## (010)-oriented CuZn3Ga surface (Cmcm), 5.7 Å slab
HSE06 results
remark: doubtful: it includes the strain energy of another functional's geometry
E_surf: 0.91 J/m2